- Pt3RhMg4 (No. 123): r²SCAN L* (CIELAB colour) 85, a* value 3, yellowness (b*) 5, CIE 1976 a,b chroma 6
- Co2ScSiB (No. 107): r²SCAN L* (CIELAB colour) 75, a* value 2, yellowness (b*) 8, CIE 1976 a,b chroma 8
- InIr4MgSc2 (No. 123): r²SCAN L* (CIELAB colour) 79, a* value 8, yellowness (b*) 11, CIE 1976 a,b chroma 14
- C15 Laves phase Rh2Ba: r²SCAN L* (CIELAB colour) 80, a* value -2, yellowness (b*) 14, CIE 1976 a,b chroma 15
- SnIr4Sr2Sb3 (No. 115): r²SCAN L* (CIELAB colour) 75, a* value 0.00, yellowness (b*) 8, CIE 1976 a,b chroma 8
- ScTiSi (P-62m): r²SCAN L* (CIELAB colour) 74, a* value -1, yellowness (b*) -3, CIE 1976 a,b chroma 3
- Ni9TaTi2 (No. 123): r²SCAN L* (CIELAB colour) 84, a* value 5, yellowness (b*) -3, CIE 1976 a,b chroma 6
- Cu3SrSe3 (No. 148): r²SCAN L* (CIELAB colour) 48, a* value 0.00, yellowness (b*) -11, CIE 1976 a,b chroma 11
- ZnCuTi2 (No. 225): r²SCAN L* (CIELAB colour) 77, a* value -4, yellowness (b*) 3, CIE 1976 a,b chroma 5
- AuAg2SiSe4 (No. 121): r²SCAN+rVV10 L* (CIELAB colour) 57, a* value -6, yellowness (b*) 0.00, CIE 1976 a,b chroma 6
- Ti3AuO (Cmcm): r²SCAN L* (CIELAB colour) 80, a* value 1, yellowness (b*) 2, CIE 1976 a,b chroma 3
- Pt2CaSi2 (No. 139): r²SCAN L* (CIELAB colour) 86, a* value -1, yellowness (b*) 2, CIE 1976 a,b chroma 3